Computed values

Q: What does r2SCAN+rVV10 give for hexagonal IrLi2 (P6/mmm, #191)?
A: The density is 8.74 g/cm³, the cohesive energy is 3.78 eV/atom and the states at Fermi level is 0.19 per eV per atom.

Q: What does DFT (r2SCAN) give for hexagonal B2C2LiNa (P-6m2, #187)?
A: The volume is 8.5 Å³/atom.

Q: What does r2SCAN+U with independent particles and r2SCAN+U's gap give for monoclinic O6TiV2 (Cm, #8)?
A: The spread of the onset of absorption between polarisations is 0.04 eV, the electronic permittivity by independent particles is 6.62, the absorption coefficient at 589 nm is 3.29 per μm and the limiting solar efficiency of a film 30 nm thick is 5.1 %.

Task: estimate the hybrid DFT (HSE06) result for rhombohedral InScSe2 (R-3m, #166).
Answer: theoretical band gap 0.42 eV